DFT results

[r2SCAN] α-quartz SiO2 in P3221, vacancy of O next to a vacancy of Si, net spin 1 μB at charge -1 and 0 μB at charge -2 (remark: it has rearranged away from the named sites): ΔQ (-1/-2) = 2.48 amu^½ Å, maximum atomic displacement between charge states -1 and -2 = 0.32 angstrom
[HSE06 on r2SCAN geometries] a-InGaZnO4 (low density, 4.75 g/cc), In atom (neighbours O at 2.06, 2.10 and 2.26 Å; nearest metal Zn at 2.76 Å; 2.35 Å from the defect) with the most spin in its sphere at an O vacancy holding one H (charge 0; as H on metal; the missing O was bonded to 2 In and 1 Zn; nearest metals Zn at 1.7 Å, In at 2.3 Å, In at 2.4 Å, Ga at 3.2 Å and Ga at 3.7 Å) (remark: not checked against measurements; a learned potential made the glass; this method's Ga and In couplings were 30 to 70% too small in two measured radicals; the isotropic part lacks core polarization; this form is never the stable one in HSE06): ¹¹⁵In isotropic hyperfine coupling constant = 5045 MHz, principal value of A(¹¹⁵In) with the smallest magnitude = 4958 MHz, ¹¹⁵In hyperfine coupling tensor principal component (intermediate in magnitude) = 4966 MHz, ¹¹⁵In hyperfine coupling tensor principal component (largest in magnitude) = 5212 MHz